DFT results

Formula  Case  Functional  Remark  Result
Hf at the [1-10] Σ11 (332) symmetric tilt grain boundary in bcc Mo  1 solute atom per 0.93 nm²  r2SCAN  not checked against measurements  segregation energy to the free surface, referenced to a substitutional solute in bulk Mo, most favourable site on either fracture surface (negative favours segregation) -0.69 eV
vanadium at the coincidence-lattice interface between Mo(110) and bcc Ta(110)  0.63 nm² of interface per solute atom, supercell with 9:8 surface cells, rotation angle 19.5°, in-plane strains in Ta of 1.1% and 1.1%  r2SCAN  not checked against measurements; an idealized interface, with no sites tried inside the Ta; an atom of the conductor has entered the other material  free-surface segregation energy of a solute from a substitutional site in bulk Mo to the Mo fracture surface (negative if bound) 0.00 eV
Zn-doped Mo(110)/bilayer graphene coincidence interface  a single solute atom per 1.12 nm², 16:22 in-plane cell ratio, misoriented by 6.2°, graphene strained -0.1%/-2.6%  r2SCAN+rVV10  not checked against measurements; an idealized interface, with no sites tried inside the graphene  free-surface segregation energy of a solute from a substitutional site in bulk Mo to the Mo fracture surface (negative if bound) -1.17 eV